* Pt(111) (clean surface), reaction C6H17N2Si* → CH2* + C5H15N2Si* at a full inhibitor layer of bis(dimethylamino)dimethylsilane (bound by SiMe2(NMe2)2 → SiC6H17N2* + ½ H2; 1.2 per nm²), 1.67 nm² supercell: r2SCAN+rVV10 Si–C separation at the saddle point for the bond that breaks 2.04 Å, lower bound on the imaginary frequency of the transition state 337 cm-1, zero-point vibrational energy correction to the reaction barrier -0.07 eV